First-principles data

DFT-PBEsol gives Al2 N1 P1 (#156) (under biaxial strain of +2.4% in the (0001) plane) a strain along the (0001) plane normal of -1.229 %.
DFT (LDA) predicts that wurtzite AlN (P63mc) (-2.4% biaxial strain in the (0001) plane) has a strain along the (0001) plane normal of 1.415 %.
DFT-PBE predicts that Au3 Cu1 Sn4 (#164) (under biaxial strain of -2% in the (0001) plane) has a strain along the (0001) plane normal of 1.531 %.
DFT-r2SCAN predicts that Ag1 Ca1 Ge1 (#189) (under biaxial strain of +0.5% in the (0001) plane) has a strain along the (0001) plane normal of -0.405 %.